Computed values

| formula | space group | system | functional | result |
|---|---|---|---|---|
| tetragonal MnNbO6Sr2 | I4/m | - | r2SCAN+U | cell volume per atom 12.5 Å³ per atom |
| M'-type GdO4Ta | - | - | HSE06 hybrid DFT | computed energy band gap 5.67 eV |
| monoclinic Cu2Na2S4Zr | C2/m | - | r2SCAN+rVV10 | magnetic moment 0.00 μB per atom |
| orthorhombic Cs2PdPt2Se4 | Fmmm | - | r2SCAN+rVV10 | calculated density 6.99 g cm⁻³; E_compound − E_competing phases -4 meV per atom; cohesive energy per atom 4.06 eV per atom |
| Cs3TiS4 | Pmm2 | - | GGA-PBEsol | cell volume per atom 32.2 Å³ per atom |
| orthorhombic LaNO2Ti | Ima2 | spin polarization neglected | GGA-PBE | formation energy from the elements -2.69 eV per atom |
| orthorhombic BaCoS2 | Cmcm | - | r2SCAN meta-GGA | formation energy from the elements -1.46 eV per atom |
| orthorhombic Cu2SnTe3 | Imm2 | - | r2SCAN meta-GGA | computed energy band gap 0.00 eV |
| Fr2TaOF5 | P21/m | - | r2SCAN+rVV10 | magnetic moment 0.00 μB per atom |
| orthorhombic CsHgI3 | Pnma | - | r2SCAN+rVV10 | cell volume per atom 42.8 Å³ per atom |
| monoclinic GdNbO4 | C2/c | - | r2SCAN meta-GGA | magnetic moment 0.00 μB per atom |
| tetragonal MnNi2Sb2V | P-4m2 | transition: Curie | PBE linear response | linear-response Curie–Weiss temperature Θ_CW 554 K; width of the magnon spectrum calculated by linear response 403 meV |